First-principles data

formula; symmetry; theory; elongation of the Wulff shape; equilibrium morphology flatness; fractional area of the dominant set of symmetry-equivalent faces on the Wulff polyhedron [%]; average surface energy γ_avg of the Wulff particle [J m⁻²]; energy of formation for a particle 5 nanometres in size [eV per atom]; sphericity of the Wulff shape
ScO; #59; DFT (r2SCAN); 1; 1.04; 52; 0.972; -3.016; 0.86
Rh3Ge; #140; DFT (r2SCAN); 1; 1.01; 45; 1.952; -0.098; 0.96
Li3La3In8; #71; r²SCAN+rVV10; 1.07; 1.07; 21; 0.952; -0.364; 0.96
Ca2BeSi2O7; P-421m; DFT (r2SCAN); 1; 1.2; 40; 1.193; -3.129; 0.94